DFT results

formula & case & functional & a-axis lattice constant [Å] & mean nearest-neighbour (NN) spacing [Å] & out-of-plane distance between the outermost atoms [Å] \\
\hline
Ta2CSeTe & sheet & r2SCAN+D3(BJ) & 3.368 & 2.432 & 6.040 \\